{"formula": "HfCp(NMe2)3 adsorbed on aminated monoclinic HfO2(001), with 3.8 bridging NH2 and 3.8 bridging OH per nm²", "case": "molecular adsorption, coverage 0.95 nm⁻²", "xc": "r²SCAN+rVV10", "remark": "the surface is metastable, as it has a lower form", "length of the shortest N-H···N H-bond, measured from the surface H atom to the acceptor [angstrom]": 2.31, "largest change in Hf–C bond distance upon adsorption [angstrom]": -0.044, "largest change in Hf–N bond distance upon adsorption [angstrom]": 0.021}